Simulation summary

SnPbBa₂Se₃S (Pm) by DFT (PBEsol) → minimum first-shell coordination distance d_min of Se 2.893 Å, distance from selenium to the furthest atom in its first coordination sphere 3.262 Å
Zn₂Mg₂S₃Se (Pm) by r2SCAN meta-GGA → minimum first-shell coordination distance d_min of Se 2.445 Å, distance from selenium to the furthest atom in its first coordination sphere 2.556 Å
ZrSeTe (C2/m) by r2SCAN+rVV10 → minimum first-shell coordination distance d_min of Se 2.679 Å, distance from selenium to the furthest atom in its first coordination sphere 2.688 Å
elemental selenium (Se) (C2/m) by rVV10 → minimum first-shell coordination distance d_min of Se 2.327 Å, distance from selenium to the furthest atom in its first coordination sphere 2.327 Å
BiSbSTeSe (Cm) by r2SCAN+D3(BJ) → minimum first-shell coordination distance d_min of Se 2.684 Å, distance from selenium to the furthest atom in its first coordination sphere 3.145 Å
AgCuSc₂Se₄ (Cm) by r2SCAN meta-GGA → minimum first-shell coordination distance d_min of Se 2.463 Å, distance from selenium to the furthest atom in its first coordination sphere 2.815 Å
Al₂Se₅ (C2/m) by r2SCAN+D3(BJ) → minimum first-shell coordination distance d_min of Se 2.334 Å, distance from selenium to the furthest atom in its first coordination sphere 2.669 Å
ZnHgSe2 (Cm) by r2SCAN meta-GGA → minimum first-shell coordination distance d_min of Se 2.441 Å, distance from selenium to the furthest atom in its first coordination sphere 2.675 Å
Sr₆S₅Se (C2/m) by HSE06 hybrid DFT → minimum first-shell coordination distance d_min of Se 3.082 Å, distance from selenium to the furthest atom in its first coordination sphere 3.087 Å
TeSe₂ (C2) by HSE06+D3 → minimum first-shell coordination distance d_min of Se 2.380 Å, distance from selenium to the furthest atom in its first coordination sphere 2.563 Å
MgZn5S2Se4 (Cm) by r2SCAN meta-GGA → minimum first-shell coordination distance d_min of Se 2.438 Å, distance from selenium to the furthest atom in its first coordination sphere 2.560 Å
Rb₂SeCl₄IBr (I4mm), +1.5% [100]/[001] shear strain by r2SCAN meta-GGA → minimum first-shell coordination distance d_min of Se 2.422 Å, distance from selenium to the furthest atom in its first coordination sphere 2.760 Å
Zn3SSeTe (Cm) by r2SCAN meta-GGA → minimum first-shell coordination distance d_min of Se 2.459 Å, distance from selenium to the furthest atom in its first coordination sphere 2.469 Å
Pb₆SSe₅ (C2/m) by HSE06 hybrid DFT → minimum first-shell coordination distance d_min of Se 3.062 Å, distance from selenium to the furthest atom in its first coordination sphere 3.127 Å
Ge2BiSbSe5 (Cm) by r2SCAN meta-GGA → minimum first-shell coordination distance d_min of Se 2.494 Å, distance from selenium to the furthest atom in its first coordination sphere 3.465 Å
Cd4MgZnSe5Te (Cm) by HSE06 hybrid DFT → minimum first-shell coordination distance d_min of Se 2.487 Å, distance from selenium to the furthest atom in its first coordination sphere 2.689 Å